First-principles data

At the DFT-PBEsol level, Sc2GaAlO6 (P-6m2) shows a direction-averaged hole mass m<sub>h</sub> (harmonic mean) of 1.129 m₀, a VRH shear modulus G of 94.76 GPa, an E<sub>VRH</sub> of 245.6 GPa, an elastic stiffness constant C<sub>11</sub> of 316.1 GPa and an elastic stiffness constant C<sub>12</sub> of 151.3 GPa.

According to MACE-MPA-0 (machine-learned potential), Ga2PCl (P-6m2) (remark: doubtful: it includes the strain energy of another functional's geometry) has an E<sub>form</sub> of -0.35 eV per atom.

According to DFT-PBE, rhombohedral Mo<sub>6</sub>TlTe<sub>8</sub> (R-3) (remark: doubtful: it includes the strain energy of another functional's geometry) has an E<sub>form</sub> of -0.25 eV per atom.

At the PBE+D3 level, hexagonal ZnGeN<sub>2</sub> (P-6m2) (lattice parameters set to ZnSiN<sub>2</sub> values) shows a calculated energy band gap of 0.00 eV. When unstrained ZnGeN2 (orthorhombic, Pna21) is measured, the band gap is 3.3 eV (direct).

According to DFT (LDA), tetragonal CsLaO<sub>2</sub> (P4mm) (remark: doubtful) has a direction-averaged hole mass m<sub>h</sub> (harmonic mean) of 1.624 m₀.

At the DFT-PBEsol level, monoclinic Rb<sub>2</sub>GeS<sub>3</sub> (C2/m) ((100) in-plane biaxial strain of +0.5%) shows a calculated smallest direct gap of 2.241 eV.

According to DFT-PBEsol, orthorhombic HfZr<sub>2</sub>O<sub>6</sub> (Immm) (under 4.5 GPa) has an a of 3.552 Å, a lattice parameter b of 5.024 Å, a c of 10.66 Å, a theoretical density of 7.980 g/cm^3, a ⟨d<sub>NN</sub>⟩ of 2.168 Å and a shortest Zr nearest-neighbour distance of 2.179 Å.

According to vdW-DF, trigonal PbGe<sub>2</sub>SnTe<sub>5</sub> (P3m1) (under 2 GPa) (remark: doubtful) has an electronic density of states near the Fermi level (within about 0.2 eV) of 0.496 states/eV per atom.

According to DFT-PBEsol, an atomically thin sheet of Bi<sub>4</sub>S<sub>3</sub>Te<sub>3</sub> has an electron affinity (EA) of 5.08 eV.

According to optB88-vdW, trigonal GaAlP<sub>2</sub> (P3m1) has an average electron effective mass of 0.35 m₀.

According to PET-OMAD-S (machine-learned potential), Cs2SnBr2I4 (Imm2) (+1.6% uniaxial strain along [001], other dimensions held) has a strain-induced change in total energy of 0.522 meV per atom and a tension-positive uniaxial stress of 0.253 GPa.

At the DFT-PBE level, cubic Ru (Fm-3m) shows an electronic density of states near the Fermi level (within about 0.2 eV) of 1.114 states/eV per atom, an average v<sub>F</sub> of 6.648 10⁵ m/s, a VRH shear modulus G of 183.1 GPa, an E<sub>VRH</sub> of 458.0 GPa, an elastic stiffness constant C<sub>11</sub> of 468.0 GPa and an elastic stiffness constant C<sub>12</sub> of 225.3 GPa. Measurements on Ru (P63/mmc) find a shear modulus of 172 GPa. Measurements on Ru (cph, P63/mmc) find a Young's modulus of 417 GPa.

According to PBE+D3(BJ), orthorhombic BPO<sub>4</sub> (I222) (uniaxial strain ∥ [100]: -1.5%) has a calculated energy band gap of 6.13 eV.

At the DFT-PBE level, orthorhombic TaW<sub>2</sub>MoS<sub>8</sub> (Pmm2) (under +4.5% shear between [100] and [001]) shows an electronic density of states near the Fermi level (within about 0.4 eV) of 0.212 states/eV per atom.

At the DFT-PBEsol level, hexagonal CoAl<sub>3</sub> (P-6m2) shows a net magnetization of 0.09 μB per atom.

According to DFT-PBEsol, PbZnTe2 (I4/mcm) (at 2 GPa) has a calculated energy band gap of 0.00 eV.

According to DFT-PBEsol, trigonal Mg<sub>2</sub>ZnO<sub>3</sub> (P3m1) ((0001) in-plane biaxial strain of -0.8%) has a direction-averaged hole mass m<sub>h</sub> (harmonic mean) of 0.980 m₀, a strain-induced change in total energy of 0.990 meV per atom and an average in-plane stress (tensile positive) of -1.551 GPa.

According to revPBE, cubic Co<sub>2</sub>FeMg (Fm-3m) has an atomic volume of 12.6 Å^3/atom.

According to HSEsol, cubic Tl<sub>3</sub>NbSe<sub>4</sub> (I-43m) (lattice parameters set to Tl<sub>3</sub>VSe<sub>4</sub> values) has a calculated smallest direct gap of 2.661 eV.

At the optB86b-vdW level, orthorhombic ScBN<sub>2</sub> (Pmma) (lattice parameters set to AlBN<sub>2</sub> values) shows an electronic density of states near the Fermi level (within about 0.2 eV) of 0.177 states/eV per atom.

At the PET-OMat-S (machine-learned potential) level, cubic NiMo<sub>2</sub> (Fm-3m) shows an elastic stiffness constant C<sub>11</sub> of 213.5 GPa, an elastic stiffness constant C<sub>12</sub> of 208.3 GPa and an elastic stiffness constant C<sub>44</sub> of -54.87 GPa.

According to DFT-PBEsol, β-tridymite SiO<sub>2</sub> (under +1.5% shear between [1-100] and [11-20]) has a ⟨d<sub>NN</sub>⟩ of 1.609 Å, a shortest O nearest-neighbour distance of 1.608 Å and a maximum first-shell O–neighbour separation r<sub>max</sub> of 1.612 Å.

According to DFT-HSE06, orthorhombic Fe<sub>3</sub>SSe<sub>2</sub> (Cmcm) (lattice parameters set to Cu<sub>3</sub>SSe<sub>2</sub> values) has a calculated energy band gap of 0.00 eV.

At the GW (G0W0@PBE) level, B1 CaO shows a calculated energy band gap of 5.97 eV. As measured, CaO (Fm-3m) has a band gap of 7.0 eV (NaCl type, approximate value).